DFT results

| crystal | space group | system | functional | remark | result |
|---|---|---|---|---|---|
| Cu3Au5 | Cmmm, #65 | Ni_Au (site 1 of 3), sublattice concentration 1/20 | optB88-vdW | doubtful: it includes the strain energy of another functional's geometry | substitution energy 0.2 eV |
| YMg6Ca2 | P6/mmm, #191 | (10-10) surface plane, 7.9 Å thick film | DFT (LDA) | - | work function 3.4 eV |